Calculated properties

crystal & system & theory & remark & O 1s XPS binding energy shift (initial-state approximation) referenced to the mean of all O sites in the defect-free film [eV] & initial-state chemical shift of the O 1s XPS binding energy from the same atom's defect-free value [eV] \\
\hline
low-density a-InGaZnO$_{4}$ (ρ = 5.53 g/cm³) & O atom (bonded to 2 In and 2 Ga; 2.80 Å from the defect) at an O vacancy holding one H (charge +1; as H on metal; the missing O was bonded to 3 In and 1 Ga; nearest metals Ga at 1.9 Å, In at 2.2 Å, In at 2.4 Å, In at 2.6 Å and Zn at 3.3 Å) & r²SCAN & not checked against measurements; a learned potential made the glass; includes a lasting rearrangement of the glass; without the cell's charged background, about 0.2 eV higher per unit of positive charge; with the core hole its sign may differ & 0.54 & 0.17 \\